Calculated properties

## 4-atom Pd cluster on CH₃-covered Si(111) with full coverage of one CH₃ on each top-layer Si atom, most stable flat-lying geometry
r²SCAN+rVV10 results
remark: the flat form isn't level
shortest Pd-Pd distance within the cluster: 2.58 Å
shortest distance to a surface H atom: 1.89 Å
net Bader charge on the cluster: 0.00 e
net Hirshfeld spin moment on the cluster: 0.0 μB
adhesion energy against the free cluster frozen in this shape (positive if bound): 0.98 eV

## Pd_3 cluster on 1L-MoS₂, most stable flat-lying geometry
r²SCAN+rVV10 results
shortest Pd-Pd distance within the cluster: 2.88 Å
shortest distance to a surface S atom: 2.25 Å
net Bader charge on the cluster: 0.42 e
net Hirshfeld spin moment on the cluster: 0.0 μB
adhesion energy against the free cluster frozen in this shape (positive if bound): 5.24 eV

## a 3-atom Pd cluster on TiN(111), with a full layer of NH in the places of the next N, lowest flat-lying form
r²SCAN+rVV10 results
remark: a lower flat form between the capping groups may have been missed; an idealized termination
shortest Pd-Pd distance within the cluster: 2.52 Å
shortest distance to a surface H atom: 1.93 Å
net Bader charge on the cluster: -0.36 e
net Hirshfeld spin moment on the cluster: 1.2 μB
adhesion energy against the free cluster frozen in this shape (positive if bound): 2.00 eV

## 2-atom Pd cluster on hydroxylated α-Al₂O₃(0001), with 15.3 bridging OH per nm², most stable flat-lying geometry
r²SCAN+rVV10 results
shortest Pd-Pd distance within the cluster: 2.49 Å
shortest distance to a surface O atom: 2.20 Å
net Bader charge on the cluster: -0.06 e
net Hirshfeld spin moment on the cluster: 1.8 μB
adhesion energy against the free cluster frozen in this shape (positive if bound): 1.51 eV

## 2-atom Pd cluster on Ru(0001), with a full layer of H in fcc hollows, lowest-energy configuration found, surface reaction allowed
r²SCAN+rVV10 results
remark: it reacts with the surface, and a lower structure may well be missing
shortest Pd-Pd distance within the cluster: 2.68 Å
shortest distance to a surface H atom: 1.73 Å
net Bader charge on the cluster: 0.13 e
net Hirshfeld spin moment on the cluster: 0.0 μB
adhesion energy against the free cluster frozen in this shape (positive if bound): 6.12 eV